DFT results

We ran r2SCAN+rVV10 on the ligand transfer F* + SiHCl(CH3)2 → H* + SiFCl(CH3)2, which hands H to a top Al atom (originally bonded to 4 F and 2 O) on amorphous AlOF (1.39 nm² cell) (remark: one site of one small amorphous model; the starting site has a lower form) and found that its H-Al distance at the transition state (a bond that the reaction forms) is 1.73 Å, its Si-F distance at the transition state (a bond that the reaction forms) is 1.90 Å, its Si-H distance at the transition state (a bond that the reaction breaks) is 1.72 Å and its lower bound on the transition state's imaginary frequency is 36 cm-1.